B2Te5 (space group I4/m), (100)-oriented surface, thickness t = 8.0 Å by DFT (PBEsol) -> E_vac − E_CBM 4.11 eV
CdGeFe4O8 (space group F-43m) by DFT-LDA -> mean density of states in a window of roughly ±0.4 eV centred on EF 0.811 states/eV per atom, spin polarisation near the Fermi level -17.52 %, largest local magnetic moment (spin contribution) 3.590 Bohr magnetons